Computed values

1. wurtzite Al0.75Sc0.25N with Gd on 16.7% of the cation sites, stress-free, one quasi-random Al28Sc12Gd8N48 cell: HSE06 (remark: the same calculation in r2SCAN+rVV10 missed its lab check) optical dielectric constant normal to the c-axis 5.06, ε∞,∥ 5.23